{"compound": "perovskite CaTiO₃ with 1 La_Ca and 1 Li_Ca substitutions in 8 formula units", "system": "lowest arrangement found, stress-free, space group Pm", "method": "r2SCAN+rVV10", "remark": "not checked against measurements", "average Ti–ligand bond length [Å]": 1.945, "length of the shortest bond to any titanium atom [Å]": 1.842, "Ti effective coordination number": 5.8, "maximum displacement of titanium atoms from their ideal sites [Å]": 0.17, "maximum displacement of oxygen atoms from their ideal sites [Å]": 0.54}
{"compound": "Sc-doped rutile TiO₂ with 2 Sc replacing Ti and 1 O vacancy per 24 formula units", "system": "lowest arrangement found, stress-free, space group P1", "method": "r2SCAN+rVV10", "remark": "not checked against measurements", "average Ti–ligand bond length [Å]": 1.942, "length of the shortest bond to any titanium atom [Å]": 1.758, "Ti effective coordination number": 5.7, "maximum displacement of titanium atoms from their ideal sites [Å]": 0.35, "average Sc–ligand bond length [Å]": 2.085, "length of the shortest bond to any scandium atom [Å]": 2.062}